beta-SiC, Gd-on-Si substitution, defects of charge -1 at 1 × 10²⁰ cm⁻³, no scattering by free electrons or holes
functional: PBEsol (partly with r2SCAN force constants) + T-matrix and Boltzmann transport
remark: the same calculation in r2SCAN missed its lab check on dopants that give free carriers; the defect's scattering is probably a little low; from a small supercell, whose images affect the defect strongly
average defect scattering rate of 2 THz phonons from the force-constant difference alone: 0.49 ns⁻¹
average defect scattering rate of 3 THz phonons from the force-constant difference alone: 3.2 ns⁻¹
average defect scattering rate of 4 THz phonons from the force-constant difference alone: 17 ns⁻¹
average defect scattering rate of 6 THz phonons from the force-constant difference alone: 270 ns⁻¹
average defect scattering rate of 8 THz phonons from the force-constant difference alone: 130 ns⁻¹
average defect scattering rate of 12 THz phonons from the force-constant difference alone: 35 ns⁻¹